Compound; Space group; Case; Method; Result
CoMnSi2N4; P222_1; element: Mn; r²SCAN+U+V; "average Hubbard interaction ⟨U⟩ by the linear-response (LR) method at the r2SCAN level 6.45 eV; mean extended Hubbard parameter V for metal–ligand pairs (r2SCAN, linear response) 0.68 eV"
Ta5NiGa2; I4/mcm; -; DFT (r2SCAN); magnetic moment per atom 0.00 Bohr magnetons per atom